First-principles data

Compound, Method, Hirshfeld charge q(Ir) in the first product [e], Length of the newly formed Cl–H bond in the second product [angstrom], Mayer bond order of the second product's new chlorine–hydrogen bond, Hirshfeld partial charge q(Cl) in the second product [e]
the gas-phase abstraction IrH(PF3)4 + Cl → Ir(PF3)4 + HCl, ωB97X-D3(BJ), -0.24, 1.28, 0.99, -0.13